Simulation summary

At the hybrid DFT (HSE06) level, Si on S's site in free-standing monolayer 1T-SnS2 (remark: the same atoms are lower as another defect; such values missed their lab check) shows a (+/2+) charge transition level above the VBM of 1.14 eV, a (+/2+) charge transition level below the CBM of 1.38 eV, a (+2/+1) transition level referenced to vacuum of -6.30 eV, a (0/+) charge transition level above the VBM of 1.41 eV, a (0/+) charge transition level below the CBM of 1.11 eV and a (+1/0) transition level referenced to vacuum of -6.03 eV. According to HSE06-D3(BJ) on r2SCAN+rVV10 geometries, a bilayer of α-In2Se3 (fourfold side down) on α-In2Se3 (fourfold side up) in AcBbA CbBaC stacking (sites lettered from the bottom, anions in capitals) (remark: not checked against measurements; sensitive to the layer spacing, which this method didn't relax) has an energy relative to AcBbA BaAcB stacking of -10.75 meV per unit cell. According to hybrid DFT (HSE06), a Si dangling bond (backed by three Si) near the interface of Al2O3 on Si(001) (0.9 Å into the Si from interface 1, the upper (001) face of Si against Al2O3) (remark: one site in one model; shallow levels aren't counted) has an equilibrium charge state at E<sub>F</sub> = E<sub>VBM</sub> of Si of 1 e and a stable defect charge at the n-type limit of the Si gap (E<sub>F</sub> = E<sub>CBM</sub>) of -1 e. At the r2SCAN + spin-orbit coupling + Boltzmann transport with a constant relaxation time level, Zr5CuBi3 (space group P63/mcm) (r2SCAN structure) (remark: the same calculation in r2SCAN missed its lab check on Hall coefficients for a constant mean free path; so anisotropic that a polycrystal's value can lie far from the mean) shows an ordinary Hall coefficient for B ∥ a and ω<sub>cτ</sub> ≪ 1 at 295 K (R<sub>H</sub> < 0 for electrons) of 4.00 ×10⁻¹⁰ m³/C, an initial slope dρ_H/dB of the ordinary Hall resistivity at 295 K for B ∥ c (negative if electron-like) of -4.44 ×10⁻¹⁰ m³/C and an ordinary R<sub>H</sub> at 295 K (low-field limit, directional average, negative if electron-like) of 1.18 ×10⁻¹⁰ m³/C. According to hybrid DFT (HSE06), oxygen at an interstitial site (O<sub>i</sub>) in α-GeSe (remark: a lower state may be missing; this method missed its lab check) has a (2−/0) charge transition level above the VBM of 1.05 eV and a (2−/0) charge transition level below the CBM of 0.31 eV. According to DFT (PBEsol), (30-34)/(30-34) symmetric tilt interface with common [1-210] axis between two grains of hcp Ru (remark: the same calculation in r2SCAN missed its lab check) has an E<sub>GB</sub> of 1.900 J/m2. According to scalar-relativistic PBE0, the isolated neutral Si–V diatomic system (lowest electronic state found, relative to the separate atoms) (remark: not checked against measurements) has a pair interaction energy at an interatomic distance of 1 Å of 65.73 eV, a pair interaction energy at an interatomic distance of 1.1 Å of 40.50 eV, a pair interaction energy at an interatomic distance of 1.2 Å of 25.38 eV, a pair interaction energy at an interatomic distance of 1.3 Å of 16.06 eV, a pair interaction energy at an interatomic distance of 1.4 Å of 9.757 eV and a pair interaction energy at an interatomic distance of 1.5 Å of 5.587 eV. According to HSE06 (partly with r2SCAN force constants) + T-matrix, Si on Al's site in zinc-blende AlP (space group F-43m) (charge +1) (remark: not checked against measurements; the defect's scattering is probably a little low; a weak resonance can come from the cell's size) has a resonant frequency of phonon–defect scattering of 6.4 THz. According to LAK on r2SCAN geometries, an O atom (bonded to 1 In, 1 Ga and 1 Zn; 3.41 Å from the defect) at an O vacancy holding one H (charge -1; as H on metal; the missing O was bonded to 1 Ga and 2 Zn; nearest metals Ga at 1.8 Å, Zn at 2.3 Å, Zn at 2.7 Å, In at 3.1 Å and Ga at 3.8 Å) in amorphous InGaZnO4 of low density (4.75 g/cm³) (remark: such values missed their lab check; a learned potential made the glass; metals trap two of the electrons, and in HSE06 such forms are almost never as stable as charge +1) has a C_Q(¹⁷O) of 4.10 MHz. At the a collision-limit estimate on ωB97M-V//PBE0-D3(BJ) with Lindemann falloff level, the gas-phase reaction SiBrCl3 → SiCl3 + Br (remark: not checked against measurements) shows a log10 of the upper limit to the rate constant in s⁻¹ at 300 °C in 100 Pa of N<sub>2</sub> of -18.3. At the HSE06 ΔSCF on r2SCAN+rVV10 geometries level, a surface O atom (bonded to 2 Al, and to Ru of the adsorbate; accepting an H bond from O; 0.1 Å below the adsorbate-free surface's top heavy atom) beside the adsorbed product of the step O-H* + RuCp2 → O-Ru(C5H5)* + CpH on hydroxylated α-Al2O3(0001), with 15.3 bridging OH per nm² (coverage 0.73 per nm²) (remark: its lab check passed, but had no case like this; the product may have lower forms) shows an O 1s binding energy (referenced to the vacuum level of the adsorbate-free surface, calibrated to one measured line) of 532.83 eV and a ΔE<sub>B</sub>(O 1s) relative to the substrate line of -1.32 eV. According to r2SCAN+rVV10 on rescaled r2SCAN geometries, phosphorus diffusing interstitially in CuAl<sub>2</sub> (space group I4/mcm) (remark: not checked against measurements) has an E<sub>m</sub> along [001] (no ZPE) of 0.49 eV and a diffusion barrier along [001] with r2SCAN zero-point correction of 0.47 eV. According to ωB97M(2) with measured sublimation enthalpies and rev-vdW-DF2's formation energy of the solid, the reaction 6 Al(CH3CH(CH2)CH3)3(g) + 1/2 [ScI3]2(g) → Al3Sc(s) + 3 Al(CH3CH(CH2)CH3)2I(g) + 12 CH3C(CH2)CH3(g) + 6 H2(g) (remark: the same calculation in ωB97M-V missed its lab check) has a Δ<sub>r</sub>H(298 K) of 7.80 eV. According to DFT (r2SCAN), a Zn atom (neighbours O at 1.97, 2.01, 2.01 and 2.05 Å; H at 1.76 Å; nearest metal Zn at 2.97 Å; 1.76 Å from the defect) at interstitial H (charge 0; as H on metal; nearest metals Zn at 1.8 Å, Zn at 2.4 Å, Zn at 2.4 Å, Zn at 2.7 Å and Zn at 3.1 Å) in a-InGaZnO (In:Ga:Zn = 1:1:2) (remark: a learned potential made the glass; this form is never the stable one in HSE06) has a N<sub>s</sub>↑ − N<sub>s</sub>↓ in the atom's PAW sphere of -0.013 electrons, a p component of the local spin magnetization in the PAW sphere of 0.000 electrons and a d-orbital spin population in the atom's PAW sphere of 0.075 electrons. According to RPBE-D3//r2SCAN+rVV10, H2S adsorbed on hydroxylated monoclinic HfO2(-111), with 2.3 terminal OH and 2.3 bridging OH per nm² (coverage 0.76 per nm², intact) (remark: not checked against measurements) has an E<sub>ads</sub> (negative for stable adsorption) of -0.80 eV. At the DFT (r2SCAN) level, an O atom (bonded to 3 In and 1 Ga; 2.84 Å from the defect) at interstitial H (charge -1; as H on metal; nearest metals In at 1.7 Å, In at 2.1 Å, In at 3.1 Å, Ga at 3.2 Å and Ga at 3.4 Å) in amorphous In-Ga-Zn oxide (In:Ga:Zn = 4:1:1) (remark: not checked against measurements; a learned potential made the glass; usually not the lowest form at this charge; without the cell's charged background, about 0.2 eV higher per unit of positive charge; with the core hole its sign may differ) shows an initial-state chemical shift of the O 1s binding energy from its mean in the defect-free film of 0.08 eV and an O 1s binding energy shift in the initial-state approximation, relative to the same atom without the defect of -0.31 eV.